| Formula | Case | Theory | Remark | Lower limit of log10 of the uptake-rate ratio Cu(111)/Ta2O5 at 250 °C | Lower limit of log10 of the uptake-rate ratio Cu(111)/Ta2O5 at 350 °C | log10(uptake rate on Cu(111) / uptake rate on Ta2O5) at 250 °C, upper limit | log10(uptake rate on Cu(111) / uptake rate on Ta2O5) at 350 °C, upper limit |
|---|---|---|---|---|---|---|---|
| clean copper (111) versus OH-terminated amorphous Ta2O5 (4.7 OH/nm²) | initial uptake of HfCl4 after the inhibitor 3-hexyne (100 Pa; a full layer wherever it stays), 10 Pa precursor partial pressure | transition-state theory on r2SCAN+rVV10 (no better than guessing on published processes) | this method missed its lab check on sticking probabilities; first steps on ideal surfaces, not a film's selectivity; one patch of a glass that a learned potential made; the limits are for a further step that takes 1 s or no time; the slab has a lower form; this approach missed its lab check on selectivity; uptake on Cu(111) is rough; uptake on Ta2O5 may be too high | -10.5 | -11.3 | -0.1 | -0.3 |